A Ga atom (bonded to 4 O; 3.00 Å from the defect) at an O vacancy holding one H (charge +1; as H on metal; the missing O was bonded to 1 In, 1 Ga and 2 Zn; nearest metals Zn at 1.7 Å, Zn at 1.8 Å, Ga at 2.1 Å, In at 3.0 Å and Zn at 3.2 Å) in amorphous InGaZnO4 (cooled at 3 K/ps) was studied in r2SCAN (remark: not checked against measurements; a learned potential made the glass; includes a lasting rearrangement of the glass; without the cell's charged background, about 0.2 eV higher per unit of positive charge; with the core hole its sign may differ), where its initial-state ΔBE(Ga 1s) vs. the Ga mean in the defect-free film equals -0.25 eV and its initial-state Ga 1s core-level binding energy shift relative to the same atom in the defect-free structure equals -0.06 eV.